{"compound": "D022 Pt3Ta", "space_group": "I4/mmm, No. 139", "system": "at the lattice parameters of VPt3", "method": "PBEsol", "density of states within about 0.2 eV of the Fermi level [states/eV per atom]": 0.374, "mean Fermi velocity [10⁵ m/s]": 5.546}
{"compound": "CaAg3Ga2", "space_group": "Cmmm", "method": "r2SCAN+D3(BJ)-ATM", "density of states within about 0.2 eV of the Fermi level [states/eV per atom]": 0.322}